ordered SrAl$_{0.5}$Ga$_{0.5}$SnH in P3m1, No. 156 was studied in PBEsol, where its ΔE$_f$ equals -0.50 eV atom⁻¹.